First-principles data

We ran HSE06 on r²SCAN geometries on a Ga atom (bonded to 4 O at 1.83 to 1.87 Å) in a-InGaZnO4 obtained at a quenching rate of 3 K ps⁻¹ (defect-free, quenched sample 2) (remark: such values missed their lab check; a learned potential made the glass) and found that its quadrupole interaction constant C_Q of the ⁷¹Ga nucleus is 10.1 MHz.
When a Ga atom (bonded to 5 O; 2.99 Å from the defect) at an O vacancy holding one H (charge -1; as H on metal; the missing O was bonded to 3 Ga; nearest metals Ga at 1.3 Å, Ga at 1.6 Å, Ga at 2.6 Å, Ga at 3.5 Å and Ga at 3.5 Å) in Ga2O3 with an amorphous structure is calculated with LAK on r²SCAN geometries (remark: such values missed their lab check; a learned potential made the glass; metals trap two of the electrons, and in HSE06 such forms are almost never as stable as charge +1), the quadrupole interaction constant C_Q of the ⁷¹Ga nucleus is 36.2 MHz.